Simulation summary

When Cu diffusion along the (20-21)[1-210] symmetric tilt grain boundary in hcp Ru is calculated with r2SCAN (remark: this method missed its lab check), the vacancy-mediated migration barrier of substitutional Cu on Ru sites along [1-210], as an Cu–vacancy pair is 1.26 eV and the vacancy-mediated migration barrier of substitutional Cu on Ru sites along [10-1-4], as an Cu–vacancy pair is 2.57 eV.